{"compound": "rutile tin dioxide", "space_group": "P42/mnm, No. 136", "system": "Cu in an interstitial position", "method": "r2SCAN meta-GGA", "remark": "this charge state isn't settled", "Bader charge of the Cu atom in charge state +3 [e]": 1.36}
{"compound": "PZT 50/50", "space_group": "R3m, No. 160", "system": "Cu substitutional on Pb, on the 3a site with 9 O neighbours at a mean 2.77 Å", "method": "r2SCAN meta-GGA", "Bader charge of the Cu atom in charge state +1 [e]": 1.26, "Bader charge of the Cu atom in charge state 0 [e]": 1.10, "Bader charge of the Cu atom in charge state -1 [e]": 0.69, "Bader charge of the Cu atom in charge state -3 [e]": 0.04}
{"compound": "As2Se3", "space_group": "C2/m", "system": "Cu on As's site, on the 4i site with 6 Se neighbours at a mean 2.68 Å", "method": "r²SCAN+rVV10", "Bader charge of the Cu atom in charge state +2 [e]": 0.43, "Bader charge of the Cu atom in charge state -1 [e]": 0.52, "Bader charge of the Cu atom in charge state -2 [e]": 0.41, "Bader charge of the Cu atom in charge state -4 [e]": 0.40}
{"compound": "3C-silicon carbide", "system": "Cu substitutional on Si", "method": "r2SCAN meta-GGA", "Bader charge of the Cu atom in charge state 0 [e]": 0.69, "Bader charge of the Cu atom in charge state -1 [e]": 0.67, "Bader charge of the Cu atom in charge state -2 [e]": 0.61}
{"compound": "magnesium oxide", "system": "Cu in an interstitial position", "method": "r2SCAN meta-GGA", "Bader charge of the Cu atom in charge state +2 [e]": 0.78, "Bader charge of the Cu atom in charge state +1 [e]": 0.36}
{"compound": "hafnium oxide", "space_group": "Pca21, No. 29", "system": "Cu in an interstitial position", "method": "r2SCAN meta-GGA", "Bader charge of the Cu atom in charge state +3 [e]": 1.18, "Bader charge of the Cu atom in charge state +2 [e]": 1.03, "Bader charge of the Cu atom in charge state +1 [e]": 0.66, "Bader charge of the Cu atom in charge state -1 [e]": -0.09}
{"compound": "In3AlAs4", "space_group": "P-43m, No. 215", "system": "Cu in an interstitial position, an ordered alloy", "method": "r²SCAN+rVV10", "Bader charge of the Cu atom in charge state +1 [e]": 0.26}
{"compound": "quartz (silica)", "space_group": "P3221, No. 154", "system": "Cu substitutional on Si", "method": "r2SCAN meta-GGA", "Bader charge of the Cu atom in charge state +1 [e]": 1.55, "Bader charge of the Cu atom in charge state 0 [e]": 1.57, "Bader charge of the Cu atom in charge state -1 [e]": 1.51, "Bader charge of the Cu atom in charge state -2 [e]": 1.27}